Simulation summary

Compound, System, Theory, Result
gaseous SiH3(CH2Ph)⁺, "doublet, cation of: (benzyl)silane", ωB97X-D3(BJ), Hirshfeld partial charge on silicon 0.40 e; Hirshfeld net atomic charge of each hydrogen atom bonded only to the central silicon atom -0.04 e; Hirshfeld charge on the benzyl ligand 0.73 e; Hirshfeld spin population on the Si atom 0.08; spin population (Hirshfeld) of each terminal hydrogen attached to the central silicon 0.02; Hirshfeld spin population on the benzyl ligand 0.90
gaseous SiBr(OMe)3⁺, "doublet, cation of: bromotrimethoxysilane", ωB97X-D3(BJ), Hirshfeld partial charge on silicon 0.59 e; Hirshfeld partial charge on bromine 0.24 e; minimum Hirshfeld fragment charge q(OMe) of one methoxo ligand 0.00 e; highest charge on one methoxido ligand from Hirshfeld population analysis 0.17 e; Hirshfeld spin population on the Si atom 0.01; Hirshfeld spin population on the Br atom 0.56
gaseous SiH(OEt)2⁻, "singlet, anion of: diethoxohydridosilicon", ωB97X-D3(BJ), Hirshfeld partial charge on silicon -0.10 e; Hirshfeld charge of the monatomic H ligand on the Si center -0.17 e; least positive Hirshfeld charge on one ethoxo ligand -0.37 e; most positive Hirshfeld charge on one ethoxo ligand -0.36 e
gaseous SiCpF2, name: (cyclopentadienyl)difluorosilicon, ωB97X-D3(BJ), Hirshfeld partial charge on silicon 0.43 e; Cp ligand charge (Hirshfeld) -0.03 e; Hirshfeld atomic charge of each F -0.20 e; Hirshfeld spin population on the Si atom 0.74; Hirshfeld spin population on the Cp ligand 0.14; Hirshfeld Nα − Nβ for each F atom 0.06
gaseous SiCl2(NCMe), name: (acetonitrile)dichlorosilicon, ωB97X-D3(BJ), Hirshfeld partial charge on silicon 0.14 e; Hirshfeld atomic charge of each Cl -0.22 e; Hirshfeld charge on the acetonitrile ligand 0.29 e
gaseous SiMe2(nBu)⁺, "singlet, cation of: butyldimethylsilicon", ωB97X-D3(BJ), Hirshfeld partial charge on silicon 0.58 e; q_Hirshfeld per Me ligand 0.05 e; Hirshfeld charge on the butyl ligand 0.31 e
gaseous SiH2(NH2)2, name: diaminosilane, ωB97X-D3(BJ), Hirshfeld partial charge on silicon 0.38 e; Hirshfeld net atomic charge of each hydrogen atom bonded only to the central silicon atom -0.09 e; sum of Hirshfeld atomic charges within each amido ligand -0.10 e
gaseous SiCl3(NHMe)⁺, "doublet, cation of: trichloro(methylamino)silane", ωB97X-D3(BJ), Hirshfeld partial charge on silicon 0.44 e; Hirshfeld atomic charge of each Cl 0.01 e; Hirshfeld charge on the methylamido ligand 0.53 e; Hirshfeld spin population on the Si atom 0.04; Hirshfeld Nα − Nβ for each Cl atom 0.03; Hirshfeld spin population on the methylamido ligand 0.91